Calculated properties

| compound | symmetry | case | theory | remark | result |
|---|---|---|---|---|---|
| HNEt2 adsorbed on Si(100)-(2×1), with one Cl on each dimer atom | - | undissociated, 0.85 molecules/nm² | r2SCAN+rVV10 | - | adsorption-induced deformation energy of the surface 0.01 eV; ΔE<sub>def</sub> of the adsorbate 0.00 eV; interaction term of the adsorption energy, with adsorbate and surface in their deformed geometries -0.37 eV; E<sub>ads</sub>,nl (nonlocal dispersion part of the adsorption energy) -0.24 eV |
| hexagonal Ru | P6<sub>3</sub>/mmc | unsupported (10-10) film with a thickness of 0.23 nm, made, thickness 2 atomic layers, two Ru-terminated surfaces, each cut 0.78 Å above the underlying layer, T = 300 K, I ∥ [0001] | PBEsol on rescaled r2SCAN geometries | not checked against measurements; the relaxation wasn't fully converged | Sharvin conductance per unit width 6.07 G₀/nm; ballistic conductance per unit cross-sectional area 2.02 ×10¹⁵ S/m²; area-normalized ballistic conductance relative to bulk 1.19; σ/σ<sub>bulk</sub> (same constant τ) 0.659; relative contribution of the majority spin channel to the total ballistic conductance 49 % |
| cubic Mo | Im-3m | substitutional rhodium impurity (Rh<sub>Mo</sub>) | optB86b-vdW on r2SCAN geometries | not checked against measurements | heat of solution of Rh from bulk rhodium 0.49 eV |
| W vacancy in amorphous W<sub>4</sub>N | - | site average | PBEsol on r2SCAN geometries | not checked against measurements; a learned potential made the glass; sites were chosen for an easy hop of the host's atom | energy barrier for a neighboring W atom to hop into the vacancy 0.67 eV |
| amorphous-phase InGaZnO<sub>4</sub> | - | O atom (bonded to 2 In and 1 Zn at 1.89 to 2.19 Å), quenched, defect-free, sample ID 6 | r2SCAN with semicore states | such values missed their lab check; a learned potential made the glass | ¹⁷O quadrupole coupling constant (C_Q) 5.70 MHz |
| H interstitial in an amorphous In-Zn mixed oxide (In:Zn = 1:1 by moles of metal) | - | sample average | DD-PBE0 + transition-state theory with r2SCAN prefactors | a learned potential made the glass; the activation energy is too high, to judge by measurements | log10 of the defect diffusion coefficient in cm²/s for charge state +1 at 100 °C -17.3; log10 of the defect diffusion coefficient in cm²/s for charge state +1 at 200 °C -14.0; log10 of the defect diffusion coefficient in cm²/s for charge state +1 at 300 °C -11.9; log10 of the defect diffusion coefficient in cm²/s for charge state +1 at 400 °C -10.4 |
| dissociative electron attachment to gas-phase SnCl<sub>2</sub>I yielding SnCl<sub>2</sub>⁻ + I | - | - | B2GP-PLYP-D3(BJ)//ωB97X-D3(BJ) | not checked against measurements | thermochemical threshold at 0 K -0.79 eV |
| amorphous indium-gallium oxide (2:1 In:Ga) | - | In atom (bonded to 6 O; 2.52 Å from the defect) at an O vacancy holding two H (charge +2; as one H on metal and a hydroxyl; the missing O was bonded to 3 In and 1 Ga; nearest metals In at 2.1 Å, Ga at 2.1 Å, In at 2.4 Å, In at 2.6 Å and In at 3.3 Å) | HSE06 on r2SCAN geometries | such values missed their lab check, which had only other elements; a learned potential made the glass | C_Q(¹¹⁵In) 114 MHz |